Calculated properties

We ran r2SCAN + SOC on negative charge carriers (e⁻) in CdHgTe2 (No. 160) (remark: The undoped crystal's own electrons and holes change the coefficient by 10 μV/K or more up to 10¹⁸ per cm³ at 600 K and up to 10¹⁹ at 900 K, and the second set's often at heavier doping and lower temperature too. Those values hang on the gap, and on giving electrons and holes the same relaxation time. r2SCAN can close a real gap. HSE06 gives these bands a gap of 0.32 eV) and found that its (S²σ/τ)_max at T = 300 K is 0.50 ×10¹⁰ W/(m K² s), its (S²σ/τ)_max at T = 600 K is 1.9 ×10¹⁰ W/(m K² s) and its (S²σ/τ)_max at T = 900 K is 3.9 ×10¹⁰ W/(m K² s).

When SnCu3 (No. 63) (at T = 300 K) is calculated with r²SCAN, the cubic anharmonic force as a percentage of the harmonic force at classical thermal displacements is 24 and the percent of heat-carrying phonon scattering due to four-phonon processes is 14.

We ran r2SCAN+U on TiVO4 (I41md) and found that its formation energy from the elements is -2.86 eV atom⁻¹.

When W2LaRbO8 (No. 12) (at T = 600 K) is calculated with r²SCAN, the cubic anharmonic force as a percentage of the harmonic force at classical thermal displacements is 21, the percent of heat-carrying phonon scattering due to four-phonon processes is 14 and the tunnelling contribution as a percentage of thermal conductivity is 30.